Simulation summary

Compound	Theory	Remark	Activation barrier from the separately adsorbed reactants [eV]
reaction Ru(C2H5)Cp(CO)2* + O* → Ru(C2H5)(CO)2* + cyclo[CH(O)CHCHCHCH]* on Ru(10-15)	optB88-vdW//rev-vdW-DF2	the same calculation in rev-vdW-DF2 missed its lab check; the saddle is only one stage's, and another may be higher; DFT didn't follow the whole path; the saddle is mainly another motion than the bond's breaking	1.90
step in which adsorbed CH<sub>3</sub>CH and adsorbed O react to give adsorbed CH<sub>3</sub>C and adsorbed OH on Rh(211)	optB88-vdW//rev-vdW-DF2	the same calculation in rev-vdW-DF2 missed its lab check	1.30